Calculated properties

We ran DFT-r2SCAN on Y6As5Se (C2/m) and found that its calculated band gap is 0.00 eV.

When Li2CdSiTe4 (I-42m) is calculated with r2SCAN+rVV10, the volume is 30.0 Å³/atom.

We ran DFT-r2SCAN on the (111) surface of cubic TlSc3 (Pm-3m, #221) and found that its work function is 3.81 eV.

We ran DFT-PBEsol on orthorhombic ZnCu2Y2 (Immm, #71) and found that its bulk modulus is 82 GPa.

We ran the study of a defect in HSE06 (in r2SCAN+rVV10's lattice) on a Ge vacancy (V_Ge) in trigonal Bi2Ge2S5 (P-3m1, #164) and found that its defect's acceptor level by HSE06, above the valence-band top is 0.12 eV and its defect's deepest level by HSE06, from the nearer band edge is 0.12 eV.

We ran DFT-r2SCAN on the (112) surface of LaNiAsH (P4/nmm) (no spin) and found that its surface energy is 1.00 J/m2.

When monoclinic V3ZrO9 (Cc, #9) is calculated with r2SCAN+U, the shear modulus is 42 GPa and the Young's modulus is 100 GPa.

When Ta3AsTe3 (P63/m) is calculated with DFT-r2SCAN, the magnetic moment is 0.00 μB/atom.

When Ca2TiWO6 (P21/c) is calculated with r2SCAN+U, the volume is 11.6 Å³/atom.

When hexagonal ZnTi3 (P6_3/mmc, #194) is calculated with DFT-r2SCAN, the bulk modulus is 104 GPa.

When Hg2ZnS3 (Cmc21) is calculated with DFT-r2SCAN, the density is 6.59 g/cm³, the energy above competing phases is 27 meV/atom and the cohesive energy is 2.34 eV/atom.

When monoclinic Ag2GeTeS2 (Cc, #9) is calculated with r2SCAN+rVV10, the magnetic moment is 0.00 μB/atom.

We ran HSEsol on SrCd23Be6Se30 (P1) and found that its calculated band gap is 1.94 eV.

When the (102) surface of tetragonal PdZr4Si (P4/mcc, #124) is calculated with DFT-r2SCAN, the surface energy is 1.99 J/m2.

We ran DFT-r2SCAN on monoclinic Ga2Sr3As4 (C2/c, #15) and found that its density is 4.78 g/cm³, its energy above competing phases is -6 meV/atom and its cohesive energy is 3.56 eV/atom. When it is measured, the density is 4.847 g/cm³ (single crystal, 200 K, calculated from X-ray cell).

We ran r2SCAN, with faces that a learned potential relaxed and DFT didn't on monoclinic lanthanum vanadate and found that its formation energy of a 5 nm particle, from slabs that a learned potential relaxed and DFT didn't is -3.184 eV per atom.